DFT results

Calculations on the (001) surface of KTaO3 [C2/c] (10.5 Å film) with r2SCAN yield an ionization energy of 6.43 eV.
Calculations on a two-dimensional crystal of HgHI [P1, #1] (1-layer) with PBEsol+D3 yield an ionization energy of 6.09 eV.
Calculations on a (112̄0)-oriented BaHfP₂ surface [R3̄m, #166] (film thickness 9.7 Å) with mTASK yield an ionization energy of 2.69 eV.
Calculations on a (100)-oriented RbHS surface [Cmcm, #63] (film thickness 9.8 Å) with MS1 yield an ionization energy of 4.56 eV.
With PBEsol, we obtain for a (100)-oriented double perovskite Sr₂IrCuO₆ surface (film thickness 5.3 Å) (remark: not the ground state) an ionization energy of 4.61 eV.
With PBEsol, we obtain for a (110)-oriented YSc₂InN₄ surface [Imma, #74] (film thickness 9.2 Å) an ionization energy of 3.81 eV.
With r2SCAN+D3(BJ), we obtain for a sheet of W3Mo2S10 [Cm] (1 layer) an ionization energy of 6.01 eV.
With r2SCAN+D3(BJ)-ATM, we obtain for a sheet of In7GaSe8 (remark: doubtful) an ionization energy of 6.16 eV.
Calculations on a (010)-oriented Cd₃Se₂Te surface [Imm2, #44] (film thickness 6.6 Å) with LDA yield an ionization energy of 5.52 eV.
Calculations on the (010) surface of LaCrOSe2 [C2/m] (5.8 Å film) with r2SCAN+rVV10 yield an ionization energy of 3.52 eV.
With HSE06, we obtain for the (101) surface of BeCu2I4 [I-42m] (5.3 Å film) an ionization energy of 6.26 eV.
With LDA, we obtain for a (010)-oriented Cd₅S₃SeTe surface [Imm2, #44] (film thickness 6.4 Å) an ionization energy of 5.40 eV.